MgO (magnesium oxide), Sc_Mg defect, charge 0, spin 1/2, about D4h symmetry, nucleus: Mg with 6 O at 2.10 to 2.11 Å, 2.98 Å from the atom with the most spin, mean of 4 alike by DD-PBE0 on HSE06 geometries (remark: the isotropic part lacks core polarization) => isotropic ²⁵Mg hyperfine coupling a 0.80 MHz, axial ²⁵Mg hyperfine coupling b (A∥ = a + 2b) -0.23 MHz